Simulation summary

Calculations on cubic CuCl(100) grown on NaCl-type HoN(100) with r2SCAN+rVV10 yield a work of separation of 1.19 J/m², a shortest distance across of 1.90 Å and an interface dipole of 1.64 eV.

With r2SCAN+rVV10, we obtain for hexagonal Ti(10-11) grown on hexagonal Dy(10-10) a work of separation of 2.91 J/m², a shortest distance across of 2.79 Å and a contact potential of 0.68 eV.